Simulation summary

* aqueous-phase [Ru(C₃H₄N₂)₃(H₂O)₃]3+, octahedral, doublet, ligand bound by 3 ring N, protonated at ring N ×3; ligand, in any protonation state: imidazole: ωB97M-V/SMD//B3LYP-D4 with no outer waters lowest Wiberg bond order from Ru to the ligand's ring N 0.49, highest Wiberg bond order from Ru to the ligand's ring N 0.55, smallest Ru–O(water) Wiberg bond index (WBI) 0.27, maximum Ru–OH₂ Wiberg bond index 0.30